DFT results

zincblende Si0.5Ge0.5 [F-43m], Vac_Si–Vac_Si complex, ordered alloy by r2SCAN meta-GGA (remark: v_Si–v_Si(0) can rearrange into a lower defect; v_Si–v_Si can rearrange into a lower defect) → binding energy (positive if they attract) (v_Si(0) + v_Si(0) → v_Si–v_Si(0)) 0.74 eV